At the DFT-r2SCAN level, Cd_Ga in GaN (q = -1) (remark: such values missed their lab check, which had only other elements) shows an initial-state Ga 2p binding-energy shift from the perfect crystal (mean over 11 atoms 3.2 Å from the defect's centre) of -0.49 eV.

According to DFT-r2SCAN, F on O's site next to In on Ga's site in β-Ga2O3 (C2/m) (charge +1, on the Ga site with 6 O at 1.94 to 2.07 Å and the O site with 3 Ga at 1.84 to 1.94 Å) (remark: such values missed their lab check, which had only other elements) has an initial-state Ga 2p binding-energy shift from the perfect crystal (one atom 2.5 Å from the defect's centre) of 0.75 eV and an initial-state Ga 2p binding-energy shift from the perfect crystal (one atom 2.7 Å from the defect's centre) of 0.98 eV.

At the DFT-r2SCAN level, Ga on As's site next to Se on As's site in zinc-blende GaAs (F-43m) (charge -1) (remark: such values missed their lab check, which had only other elements; one k-point can split like atoms by about 0.3 eV) shows an initial-state Ga 2p binding-energy shift from the perfect crystal (one atom 1.5 Å from the defect's centre) of -0.64 eV, an initial-state Ga 2p binding-energy shift from the perfect crystal (one atom 2.0 Å from the defect's centre) of -2.33 eV, an initial-state Ga 2p binding-energy shift from the perfect crystal (mean over 2 atoms 3.1 Å from the defect's centre) of -1.01 eV, an initial-state Ga 2p binding-energy shift from the perfect crystal (mean over 2 atoms 3.2 Å from the defect's centre) of 0.21 eV, an initial-state Ga 2p binding-energy shift from the perfect crystal (one atom 4.2 Å from the defect's centre) of -0.99 eV and an initial-state Ga 2p binding-energy shift from the perfect crystal (one atom 4.3 Å from the defect's centre) of 0.21 eV.

According to DFT-r2SCAN, the O_P-O_P associate in GaP (q = +2) (remark: such values missed their lab check, which had only other elements; one k-point can split like atoms by about 0.3 eV) has an initial-state Ga 2p binding-energy shift from the perfect crystal (one atom 1.2 Å from the defect's centre) of 1.56 eV, an initial-state Ga 2p binding-energy shift from the perfect crystal (mean over 4 atoms 2.7 Å from the defect's centre) of 1.02 eV, an initial-state P 2p binding-energy shift from the perfect crystal (mean over 2 atoms 3.1 Å from the defect's centre) of 0.41 eV, an initial-state P 2p binding-energy shift from the perfect crystal (mean over 2 atoms 3.4 Å from the defect's centre) of 0.63 eV, an initial-state P 2p binding-energy shift from the perfect crystal (mean over 3 atoms 4.2 Å from the defect's centre) of 0.48 eV and an initial-state Ga 2p binding-energy shift from the perfect crystal (mean over 2 atoms 4.6 Å from the defect's centre) of 1.21 eV.